Computed values

Within SevenNet-0 (machine-learned potential), La5YO9 (P3m1) is found to have a lowest zone-center optical phonon frequency (negative if imaginary) of 42.61 1/cm.